Relaxed structures from a DFT study of Sc on Sn's site in Zn2SnO4 (P4122)

They can include metastable forms and reference structures, such as a clean host or a free molecule. Learned potentials proposed many of the starting structures, and made any amorphous part.

A periodic cell (O64ScSn15Zn32, net moment 1 μB), relaxed in DD-RSH-CAM with forces of up to 0.21 eV/Å left:
112
Lattice="6.133 6.133 -8.6148 6.133 -6.133 -8.6148 -6.133 6.133 -8.6148" pbc="T T T"
Zn 4.744 6.132 -23.696
O 4.535 3.2 -21.644
O 4.552 6.038 -21.596
Zn 6.127 4.732 -21.54
O 7.724 3.191 -21.44
Zn 4.587 7.667 -20.477
O 2.933 4.542 -19.49
Sn 7.578 3.058 -19.393
O 6.225 4.547 -19.438
O 2.915 1.6 -19.304
O 6.204 1.571 -19.299
O 9.058 1.59 -19.284
O 2.938 7.729 -19.282
Zn 4.59 4.554 -18.291
O 1.57 0.069 -17.275
O 7.695 0.127 -17.274
O 7.748 2.948 -17.336
O 1.541 2.97 -17.337
O 1.569 6.226 -17.282
O 1.601 9.06 -17.344
O 10.687 0.085 -17.185
Zn 0.02 1.386 -17.233
Sc 2.982 1.503 -17.22
Zn 6.196 1.545 -17.178
Sn 9.219 1.452 -17.236
O 4.551 6.214 -17.18
Sn 3.059 7.564 -17.233
O 4.602 2.913 -17.112
Zn 1.526 4.585 -16.169
Zn 1.531 10.729 -16.173
O 3.267 1.55 -15.155
O 9.343 1.59 -15.187
O 3.203 7.743 -15.19
O 6.012 -1.533 -15.052
O -0.078 1.578 -15.122
O 6.054 1.585 -15.119
Sn -1.444 3.062 -15.081
Sn 4.675 3.083 -15.081
Zn -1.402 6.136 -15.078
Zn 4.741 6.142 -15.077
O -0.095 7.713 -15.128
Sn -1.457 9.199 -15.076
O 9.326 -1.594 -14.976
O 3.221 -1.549 -14.986
O 3.189 4.539 -14.978
O -0.099 4.559 -15.025
O 6.043 4.562 -15.023
O -0.094 10.681 -15.024
Zn 4.747 0.072 -14.913
Zn 1.583 1.535 -14.013
Zn 7.704 1.547 -13.993
Zn 1.546 7.674 -14.009
O 4.537 -2.927 -13.039
O -1.595 3.199 -13.032
O 4.546 3.208 -13.027
O -1.583 6.038 -12.971
O 4.548 6.049 -12.981
Sn 3.062 -1.463 -12.918
Sn 9.197 -1.453 -12.923
Zn 6.139 -1.417 -12.903
O 1.583 -0.101 -12.875
O 4.556 -0.102 -12.902
O 7.711 -0.091 -12.878
Zn 0.004 4.741 -12.941
Sn 3.069 4.683 -12.927
Zn 6.131 4.742 -12.918
O 1.581 6.044 -12.872
O 7.713 -2.921 -12.831
O 1.609 3.195 -12.831
O 7.728 3.195 -12.828
Zn 4.588 1.567 -11.828
Zn -1.587 7.68 -11.833
O 2.924 -1.606 -10.873
O -3.199 4.513 -10.897
O 2.933 4.544 -10.876
Sn 7.588 -3.074 -10.769
O 6.225 -1.582 -10.823
Zn 1.395 -0.007 -10.769
Zn 7.529 -0.009 -10.77
Sn 1.471 3.054 -10.785
Sn 7.577 3.06 -10.782
O 0.11 4.533 -10.85
O 6.233 4.556 -10.825
Zn 1.387 6.134 -10.759
O 6.219 -4.557 -10.728
O 0.092 1.582 -10.726
O 2.934 1.587 -10.663
O 6.227 1.575 -10.719
Zn -1.539 4.395 -9.83
Zn 4.591 -1.548 -9.696
Zn 4.598 4.586 -9.699
O 1.577 0.096 -8.666
O 1.592 2.942 -8.727
O -1.551 6.109 -8.722
O 4.548 0.093 -8.569
Zn -0.001 1.388 -8.62
Zn 6.129 1.401 -8.616
Sn 3.063 1.455 -8.615
O 4.542 -3.201 -8.514
O -1.592 2.908 -8.526
O 4.539 2.932 -8.512
Zn 1.547 -1.533 -7.532
Zn 1.537 4.609 -7.547
O 3.197 1.594 -6.568
O -0.094 1.602 -6.516
Sn -1.454 3.09 -6.473
O 3.205 -1.595 -6.37
Zn 1.543 1.549 -5.378
Sn 3.058 -1.453 -4.33
O 1.577 -0.095 -4.267
Zn -1.541 1.548 -3.236
Zn 1.431 0.011 -2.128

A periodic cell (O64ScSn15Zn32, net moment 1 μB), relaxed in HSE06 with forces of up to 0.19 eV/Å left:
112
Lattice="6.133 6.133 -8.6148 6.133 -6.133 -8.6148 -6.133 6.133 -8.6148" pbc="T T T"
Zn 4.757 6.133 -23.706
O 4.534 3.194 -21.626
O 4.561 6.063 -21.596
Zn 6.131 4.751 -21.526
O 7.718 3.198 -21.445
Zn 4.584 7.679 -20.454
O 2.943 4.55 -19.479
Sn 7.568 3.064 -19.387
O 6.212 4.564 -19.441
O 2.875 1.543 -19.315
O 6.197 1.572 -19.345
O 9.057 1.583 -19.287
O 2.933 7.734 -19.288
Zn 4.596 4.573 -18.293
O 7.702 0.073 -17.283
O 1.529 2.917 -17.336
O 7.717 2.927 -17.328
O 1.575 6.2 -17.287
O 1.583 9.052 -17.316
O 1.539 -0.001 -17.17
O 4.553 0.046 -17.193
O 10.716 0.105 -17.189
Zn 6.096 1.374 -17.239
Sn 9.188 1.443 -17.225
Sc 3.13 1.473 -17.238
O 4.568 6.21 -17.181
Zn 0.003 7.514 -17.231
Sn 3.071 7.562 -17.232
O 4.582 2.96 -17.141
Zn 1.55 4.552 -16.173
Zn 7.679 4.576 -16.158
Zn 1.544 10.592 -16.07
O -0.053 1.563 -15.154
O 3.211 1.591 -15.151
O 9.339 1.582 -15.169
O 3.197 7.719 -15.172
Zn 4.704 0.011 -15.11
O 6.057 1.569 -15.131
Sn -1.441 3.058 -15.073
Sn 4.677 3.058 -15.095
Zn -1.382 6.126 -15.081
Zn 4.75 6.125 -15.08
O -0.077 7.71 -15.126
Sn -1.46 9.191 -15.068
O 3.195 -1.604 -14.968
O 9.331 -1.582 -14.987
O -0.075 4.551 -15.027
O 3.198 4.555 -14.985
O 6.057 4.553 -15.027
O -0.088 10.68 -15.006
Zn 1.593 1.553 -14.01
Zn 7.675 1.555 -14.005
Zn 1.552 7.68 -13.994
O 4.546 -2.935 -13.014
O 4.558 -0.078 -12.972
O -1.582 3.191 -13.015
O 4.563 3.215 -13.015
O -1.576 6.052 -12.976
O 4.563 6.059 -12.971
Sn 3.068 -1.444 -12.906
Zn 6.135 -1.375 -12.934
Sn 9.2 -1.437 -12.924
O 1.576 -0.077 -12.875
O 7.712 -0.064 -12.869
Zn 0.006 4.747 -12.926
Sn 3.07 4.691 -12.926
Zn 6.127 4.725 -12.945
O 1.576 6.059 -12.871
O 7.714 -2.92 -12.833
O 1.59 3.205 -12.831
O 7.723 3.205 -12.823
Zn 4.582 1.557 -11.861
Zn 4.563 7.688 -11.853
Zn -1.587 7.677 -11.836
O 2.931 -1.588 -10.854
O 2.941 4.549 -10.863
O -3.215 4.581 -10.855
Sn 7.59 -3.053 -10.765
O 6.209 -1.565 -10.829
Zn 1.391 0.001 -10.771
Zn 7.513 0.012 -10.775
Sn 1.449 3.068 -10.775
Sn 7.58 3.084 -10.761
O 0.078 4.554 -10.83
O 6.242 4.608 -10.804
Zn 1.378 6.132 -10.771
O 6.204 -4.556 -10.726
O 0.081 1.574 -10.719
O 2.937 1.586 -10.678
O 6.207 1.597 -10.72
Zn 4.585 -1.542 -9.701
Zn -1.535 4.581 -9.679
Zn 4.594 4.599 -9.69
Zn 6.1 -4.624 -8.656
O 1.581 0.076 -8.666
O 1.587 2.933 -8.713
O 4.564 0.079 -8.567
Zn 0.005 1.388 -8.617
Sn 3.07 1.447 -8.62
O 4.543 -3.193 -8.525
O -1.591 2.925 -8.519
O 4.55 2.942 -8.519
Zn 1.538 4.582 -7.538
O 3.2 1.579 -6.56
O -0.075 1.571 -6.514
Sn -1.44 3.061 -6.459
O 3.206 -1.596 -6.374
O -0.087 4.564 -6.41
Zn 1.552 1.574 -5.397
Sn 3.074 -1.453 -4.319
O 1.572 -0.084 -4.309
Zn 1.396 0.065 -2.289
